{"compound": "LiIO2Cl2", "space_group": "Cmcm", "method": "r²SCAN", "volume per atom [Å³/atom]": 18.6}